Simulation summary

r2SCAN+rVV10 run on C5H4AgF3N2O3S in #15 finished: bulk modulus = 15 GPa
r2SCAN meta-GGA run on Ti4CN in #14 finished: field gradient Vzz (C) = 0.67 ×10²¹ V/m², field gradient's asymmetry (C) = 0.18, field gradient Vzz (N) = -0.49 ×10²¹ V/m², field gradient's asymmetry (N) = 0.24, quadrupole coupling size (N) = 0.243 MHz, highest NQR line (N) = 0.196 MHz
r2SCAN+U run on CaEuV2O6 in #31 finished: nearest neighbours (V–O) = 1.88 Å, nearest neighbours (Ca–O) = 2.34 Å, nearest neighbours (Eu–O) = 2.36 Å
r2SCAN+U+rVV10 run on NaTl2TiCl6 in #2 finished: volume = 25.6 Å³ per atom
r2SCAN meta-GGA run on Nb13In3 in #38 finished: states at the Fermi level = 0.91 per eV per atom
r2SCAN+rVV10 run on C3H14FInN2O6P2 in P-1 finished: electron mass (at 9° from a) = 0.89 m_e, electron mass (at 13° from b) = 2.1 m_e, electron mass (at 3° from the normal to the ab plane) = 12 m_e
r2SCAN meta-GGA run on SrNiZnGa in #160 finished: bulk modulus = 62 GPa
r2SCAN+rVV10 run on BaIrSb in P213, 193Ir Mössbauer spectrum finished: isomer shift against Ir metal (Ir) = 0.35 mm/s
r2SCAN+rVV10 run on Fr3H2Cl in #164 finished: electron density of states mass = 0.44 m_e, effective density of conduction states at 300 K = 7.4e+18 per cm³, distance to the next conduction band = 1.19 eV, hole mass = 1.7 m_e, hole density of states mass = 3.3 m_e, effective density of valence states at 300 K = 1.5e+20 per cm³
r2SCAN meta-GGA run on Bi2ZrF11 in #72 finished: width of hyperbolic range = 0.54 eV, mean interband ε2 from 800 to 2500 nm = 2.6
r2SCAN+rVV10 run on K2TcBr6 in #225 finished: electrons per atom (filled shells, K 3p) = 6.0, band centre from the valence band top (filled shells, K 3p) = -12.47 eV, electrons per atom (filled shells, Tc 4d) = 5.3, band centre from the valence band top (filled shells, Tc 4d) = -2.70 eV, electrons per atom (filled shells, Br 4p) = 5.4, band centre from the valence band top (filled shells, Br 4p) = -1.74 eV
r2SCAN+rVV10 run on Rb2Nb2P2S11 in P21/m finished: elastic constant (C44) = 2.3 GPa, elastic constant (C55) = 5.7 GPa, elastic constant (C66) = 4.5 GPa, elastic constant (C15) = -2.0 GPa, elastic constant (C25) = 1.0 GPa, elastic constant (C35) = 2.0 GPa
r2SCAN meta-GGA run on Ni7Pd in #225 finished: formation energy = 0.04 eV per atom
r2SCAN meta-GGA run on La4Ir3Ga in #25 finished: theoretical band gap with spin-orbit coupling = 0.00 eV
r2SCAN meta-GGA run on Ni5B2 in #15 finished: width of hyperbolic range = 0.00 eV, mean interband ε2 from 800 to 2500 nm = 52
r2SCAN meta-GGA run on PbP6N12H4 in Fmm2 finished: electron mass (along b) = 1.1 m_e, electron mass (along c) = 1.7 m_e, electron mass (along a) = 7.6 m_e
r2SCAN meta-GGA run on Sc5IrZn4 in #123 finished: nearest neighbours (Sc–Ir) = 2.80 Å, nearest neighbours (Sc–Zn) = 2.86 Å
HSE06 hybrid DFT run on Li6USe6 in #166 finished: theoretical least direct gap = 1.67 eV, theoretical band gap with spin-orbit coupling = 1.35 eV, theoretical least direct gap with spin-orbit coupling = 1.46 eV
r2SCAN meta-GGA run on Rh2MnSb in #139 finished: permittivity at 633 nm (ε1) = 4.6, permittivity at 633 nm (ε2) = 16
r2SCAN meta-GGA run on Cs2PdAuO4 in #38 finished: formation energy = -0.92 eV per atom
r2SCAN+rVV10 run on KTmCdBr6 in #163 finished: hole mass (in the ab plane) = 4.2 m_e, hole mass (along c) = 11 m_e
r2SCAN meta-GGA run on BaBeUS4 in #11 finished: magnetic moment = 0.29 μB per atom
r2SCAN meta-GGA run on Co21B6Sb2 in #225 finished: interband ε2 (3 eV) = 16, interband ε2 (5 eV) = 7.0
r2SCAN+rVV10 run on C9H10HoNO9 in P-1 (remark: 4f levels left out) finished: energy above hull = 114 meV/atom, density = 2.51 g/cm³
r2SCAN meta-GGA run on NiAgBi2 in #164 finished: absorption of a small sphere in water (400 to 700 nm) = 13 μm²/μm³, absorption of a small sphere in water (700 to 1350 nm) = 3.5 μm²/μm³
r2SCAN meta-GGA run on FeHf4S8 in #12 finished: mean Bader charge (Fe) = 0.93 e, mean Bader charge (Hf) = 2.13 e, mean Bader charge (S) = -1.18 e
r2SCAN meta-GGA run on K2LiZnF6 in Fm-3m finished: site moments (Zn) = 0.27 μB, site moments (F) = 0.12 μB
r2SCAN meta-GGA run on Zn3(OH)2F4 in #58 finished: r2SCAN gap without the coupling = 3.83 eV
HSE06 hybrid DFT run on Na2MnV2Se6 in #12 finished: theoretical band gap = 0.00 eV
r2SCAN meta-GGA run on BaPdF4 in I4/mcm finished: hole mass (in the ab plane) = 9.6 m_e, hole mass (along c) = 34 m_e
r2SCAN meta-GGA run on Sr2Ag2Sn3 in Cmcm finished: interband ε2 (0.5 eV) = 22, interband ε2 (0.75 eV) = 18, interband ε2 (1 eV) = 14, interband ε2 (1.25 eV) = 8.9, interband ε2 (1.5 eV) = 9.7, interband ε2 (2 eV) = 21
r2SCAN+U run on BiCu3Mn4O12 in #204 finished: formation energy = -1.50 eV per atom